BaAu2SiTe4 in I-42m; r2SCAN+rVV10; unscreened intraband plasma energy 1.51 eV; smallest eigenvalue of the unscreened plasma frequency tensor 0.93 eV; energy of the lowest-lying plasmon 12.89 eV; interband transition threshold 0.53 eV; solar absorptance α$_{s}$ (opaque) 64 %; light transmittance τ$_{v}$ of a 10 nm layer 34 %
Sc$_{4}$SiAsS$_{2}$ in P2/m; r2SCAN meta-GGA; unscreened intraband plasma energy 3.94 eV; smallest eigenvalue of the unscreened plasma frequency tensor 3.88 eV; energy of the lowest-lying plasmon 18.03 eV; solar absorptance α$_{s}$ (opaque) 58 %; light transmittance τ$_{v}$ of a 10 nm layer 37 %; width of the hyperbolic region 0.00 eV
Zr$_{4}$AlSi in I422; r2SCAN meta-GGA; unscreened intraband plasma energy 3.34 eV; smallest eigenvalue of the unscreened plasma frequency tensor 3.19 eV; energy of the lowest-lying plasmon 16.96 eV; solar absorptance α$_{s}$ (opaque) 44 %; light transmittance τ$_{v}$ of a 10 nm layer 25 %; width of the hyperbolic region 0.00 eV
MgZr4Rh in P4/mmm; r2SCAN meta-GGA; unscreened intraband plasma energy 3.52 eV; smallest eigenvalue of the unscreened plasma frequency tensor 2.34 eV; energy of the lowest-lying plasmon 11.88 eV; Q$_{LSP}$ (−ε′/ε″) at 633 nm 0.16; solar absorptance α$_{s}$ (opaque) 39 %; light transmittance τ$_{v}$ of a 10 nm layer 18 %
TaNb$_{2}$Au in P4mm; r2SCAN meta-GGA; unscreened intraband plasma energy 4.99 eV; smallest eigenvalue of the unscreened plasma frequency tensor 4.81 eV; energy of the lowest-lying plasmon 14.26 eV; Q$_{LSP}$ (−ε′/ε″) at 633 nm 0.22; solar absorptance α$_{s}$ (opaque) 37 %; light transmittance τ$_{v}$ of a 10 nm layer 20 %
MgAuAs in F$\bar{4}$3m; r2SCAN meta-GGA; unscreened intraband plasma energy 2.82 eV; energy of the lowest-lying plasmon 13.32 eV; solar absorptance α$_{s}$ (opaque) 61 %; light transmittance τ$_{v}$ of a 10 nm layer 41 %; average interband dielectric loss factor ε″ over the 800–2500 nm band 12
GaAlSn in P21/m; r2SCAN meta-GGA; unscreened intraband plasma energy 9.07 eV; smallest eigenvalue of the unscreened plasma frequency tensor 7.70 eV; energy of the lowest-lying plasmon 14.11 eV; Q$_{LSP}$ (−ε′/ε″) at 633 nm 1.6; solar absorptance α$_{s}$ (opaque) 12 %; light transmittance τ$_{v}$ of a 10 nm layer 10 %
Ba$_{2}$Pd$_{4}$AuSb$_{3}$ in P$\bar{4}$m2; r2SCAN meta-GGA; unscreened intraband plasma energy 4.01 eV; smallest eigenvalue of the unscreened plasma frequency tensor 2.97 eV; energy of the lowest-lying plasmon 11.74 eV; Q$_{LSP}$ (−ε′/ε″) at 633 nm 0.24; solar absorptance α$_{s}$ (opaque) 47 %; light transmittance τ$_{v}$ of a 10 nm layer 45 %